1. clean cobalt (0001) surface, ordered monolayer of the thiol C11H24S (R-SH → RS* + ½ H2, R = undecyl), surface density 3.81 molecules per nm², 1 in each cell: rev-vdW-DF2 tail gauche bond count 0 per cell, ⟨N_bonds⟩ (molecule–surface) 3 per molecule, average length of the bonds between the molecule's sulfur and surface cobalt 2.23 Å
2. Si-terminated HfSi(210) (lattice parameters b < c < a) covered with atomic nitrogen, slab area 1.07 × 10⁻¹⁴ cm² per cell: harmonic free energies on r²SCAN+rVV10//rev-vdW-DF2 (remark: not checked against measurements; rough, and ignores reactions; a lower bound, as no denser layer was counted) equilibrium coverage at 200 °C and 10 Pa N2 15.9 per nm², equilibrium coverage at 300 °C and 10 Pa N2 15.9 per nm², equilibrium coverage at 400 °C and 10 Pa N2 15.9 per nm²